According to DFT-PBE, orthorhombic Ir9Co2Zn6B5 (Pmm2) has a formation energy of -0.2 eV/atom.
According to r2SCAN+D4, rhombohedral Zn2GaIn3O8 (R-3m) has a formation energy of -1.9 eV/atom.
According to DFT-PBEsol, tetragonal TiVO4 (I-4m2) has a formation energy of -2.8 eV/atom.
According to vdW-DF-cx, AgGaO2 (Cmmm) has a formation energy of -1.1 eV/atom.
According to r2SCAN+rVV10, trigonal Cd2SeTe (P3m1) (remark: doubtful: it includes the strain energy of another functional's geometry) has a formation energy of -0.6 eV/atom.
According to DFT (LDA), cubic MnFePt6 (Fm-3m) (remark: not the ground state; doubtful: it includes the strain energy of another functional's geometry) has a formation energy of -0.2 eV/atom.
According to DFT-PBE, NaLiTa2O6 (Pmm2) (remark: doubtful: it includes the strain energy of another functional's geometry) has a formation energy of -2.7 eV/atom.
At the AM05 level, trigonal TaMoN2 (P3m1) (remark: doubtful: it includes the strain energy of another functional's geometry) shows a formation energy of -1.0 eV/atom.
At the DFT-PBEsol level, rhombohedral Ti4MoC2N3 (R3m) shows a formation energy of -1.3 eV/atom.
At the PBEsol+D3(BJ) level, rhombohedral Mg6ZnS7 (R-3m) (remark: doubtful: it includes the strain energy of another functional's geometry) shows a formation energy of -1.5 eV/atom.
At the DFT-PBE level, monoclinic LaYF6 (P2/m) (remark: doubtful) shows a formation energy of -4.1 eV/atom.
At the MACE-MPA-0 (machine-learned potential) level, AuSb4 (Ccce) shows a formation energy of 0.1 eV/atom.